monoclinic InBiOF$_5$ (C2/m, monoclinic) by PBEsol → mean atomic volume 14.6 Å³ per atom
trigonal AuPdSn$_2$ (P$\bar{3}$1m, trigonal), external pressure of 2 GPa by PBE → mean atomic volume 21.8 Å³ per atom
cuprite-type gold(I) oxide by PBEsol → longitudinal sound speed in the polycrystalline material 3.038 km s⁻¹, aggregate shear-wave velocity V$_S$ 0.403 km s⁻¹, Debye temperature derived from elastic moduli 53.20 K
monoclinic In$_3$Ga$_2$AlP$_6$ (Cm, monoclinic) by PBE0@PBE → calculated E$_g$^dir 2.323 eV
rhombohedral NiAg (R$\bar{3}$m, rhombohedral) by PBEsol → crystal density 10.20 g/cm³, average nearest-neighbor distance 2.661 angstrom, cell length a 2.693 angstrom, c-axis lattice parameter 12.96 angstrom, smallest separation between any silver atom and another atom 2.661 angstrom
Rb3Ag3Bi2 (P-6m2), on the lattice of K3Ag3Bi2 by r2SCAN → DOS within ~0.2 eV of E$_F$ 0.091 states/eV per atom
tetragonal Sr$_2$LaNbO$_6$ (P4/mmm, tetragonal) by MACE-MPA-0 (machine-learned potential) → mean atomic volume 16.5 Å³ per atom
aluminum indium gallium arsenide AlInGa4As6 (Cm) by PBEsol → electron effective mass m* 0.03 m_e
WMo3S5Se3 (Pm), +2% uniaxial strain along [010] by HSE06@PBE → calculated E$_{gap}$ 1.21 eV
orthorhombic InAlPAs (Pmm2, orthorhombic), under biaxial strain of +1.5% in the (001) plane by PBEsol → cell length a 4.129 angstrom, cell parameter along the b axis 4.155 angstrom, c-axis lattice parameter 5.673 angstrom, crystal density 4.226 g/cm³, average nearest-neighbor distance 2.463 angstrom, shortest As–neighbor distance in the first coordination shell 2.472 angstrom
cubic Ta$_4$Ge$_3$C (P$\bar{4}$3m, cubic) by LDA (remark: without LO-TO splitting) → highest optical phonon frequency at Γ 582 cm-1
monoclinic Sn$_4$SSe$_2$Te (C2/m, monoclinic) by PBEsol → crystal density 6.186 g/cm³, average nearest-neighbor distance 2.944 angstrom, cell length a 14.09 angstrom, cell parameter along the b axis 4.225 angstrom, c-axis lattice parameter 7.243 angstrom, lattice parameter β (conventional cell) 99.39 °